When briartite (Cu2FeGeS4) is calculated with r²SCAN, the net magnetic moment μ is 0.00 Bohr magnetons per atom.
When Ga2GeO5 [#58] is calculated with r²SCAN, the net magnetic moment μ is 0.00 Bohr magnetons per atom.
We ran r2SCAN+rVV10 on barium magnesium chloride (BaMgCl4) [#88] and found that its net magnetic moment μ is 0.00 Bohr magnetons per atom.
When TlBH4 [#137] is calculated with r2SCAN0, the net magnetic moment μ is 0.00 Bohr magnetons per atom.
We ran r²SCAN on ordered Mg1.5Zn0.5Ni [#227] and found that its net magnetic moment μ is 0.00 Bohr magnetons per atom.
We ran HSE on gallium tin oxide (Ga4SnO8) [#12] and found that its net magnetic moment μ is 0.00 Bohr magnetons per atom.
We ran r²SCAN on NbPt2 [Immm] and found that its net magnetic moment μ is 0.00 Bohr magnetons per atom.
We ran r²SCAN on niobium silicide (Nb2Si) [#140] and found that its net magnetic moment μ is 0.00 Bohr magnetons per atom.
We ran PBE0 on lead zirconium oxide (PbZrO4) [#13] and found that its net magnetic moment μ is 0.00 Bohr magnetons per atom.
When TbCoSi2 [Cmcm] is calculated with r²SCAN (remark: 4f moments left out), the net magnetic moment μ is 0.00 Bohr magnetons per atom.
We ran r²SCAN on CsLi2BS3 [Pnma] and found that its net magnetic moment μ is 0.00 Bohr magnetons per atom.
When Cu2ZnGeTe2S2 [#1] is calculated with HSE, the net magnetic moment μ is 0.00 Bohr magnetons per atom.